DFT results

| Formula | Symmetry | Case | Theory | Remark | Result |
|---|---|---|---|---|---|
| Hf₂NbSnS₈ | P2/m | two-dimensional (2D) nanosheet, 2L | HSE06+D3(BJ) | - | density of states within about 0.2 eV of the Fermi level 0.175 states/eV per atom |
| FeAl₆ | Cmcm | Ni dopant on a Fe site, 1 out of 4 | optB86b-vdW | - | density of states within about 0.4 eV of the Fermi level 0.392 states/eV per atom |
| Sn₅Ge₃Si₄ | P3m1 | neutral Sn vacancy (site 5 of 5), supercell of 36 atoms | r²SCAN | doubtful: a label or description may not fit the structure that was computed | mean outward shift of the defect site's first shell of neighbours -0.779 Å |
| Fe₄Pt₂Pd₂Ni (100) surface | C2/m | slab thickness = 5.4 Å | r²SCAN | - | density of states within about 0.2 eV of the Fermi level 0.687 states/eV per atom; spin polarisation near the Fermi level -57.67 %; largest spin moment on one atom 3.317 μB |
| Fe₄Al₃Si | P4/mmm | Ge dopant on an Al site (14-fold site), 1 out of 12 | r²SCAN | doubtful: it includes the strain energy of another functional's geometry | substitution energy 0.54 eV |
| Y₂NiAs₂ (112̄0) surface | P6₃/mmc | slab thickness = 4.0 Å | HSE03 | - | electron affinity 3.33 eV |
| Sr₃V₂O₈ | R3̄m | Te dopant on a vanadium site, 1 out of 4 | GGA-PBEsol | - | substitution energy 7.36 eV |
| FeGaGe (010) surface | Fddd | slab thickness = 4.3 Å | HSE | - | net magnetic moment 0.94 μB per atom |
| PuRh₂Si₂ | I4/mmm | Al dopant on a Si site, 1 out of 10 | GAM | not the ground state | density of states within about 0.4 eV of the Fermi level 1.484 states/eV per atom; spin polarisation near the Fermi level 70.96 %; net spin moment of the cell 28.99 μB; largest spin moment on one atom 5.309 μB |
| NiNbO4 | C2/m | (001) surface, 6.1 Å film | r²SCAN | - | ionization potential 6.87 eV |
| Ag₃AuAl₄S₂Te₆ | P1 | - | HSE | - | hole mass (harmonic mean over directions) 0.303 m_e |
| In₂GaAl₃Sb₆ | Pm | neutral O interstitial, 24-atom host supercell, chemical potentials taken from the elemental phases | HSE | doubtful: it includes the strain energy of another functional's geometry | formation energy -1.89 eV |